Simulation summary

| crystal | space group | system | functional | remark | isotropic ¹¹⁹Sn hyperfine coupling constant A_iso [MHz] | anisotropic part (A∥ − a)/2 of the ¹¹⁹Sn hyperfine interaction [MHz] |
|---|---|---|---|---|---|---|
| rutile SnO2 | P42/mnm | Ga on Sn's site, charge +1, spin 1, about C2v symmetry, nucleus: Sn with 6 O at 2.05 to 2.09 Å, 3.57 Å from the atom with the most spin, mean of 4 alike | DFT-HSE06 | the isotropic part lacks core polarization | 10.5 | -0.59 |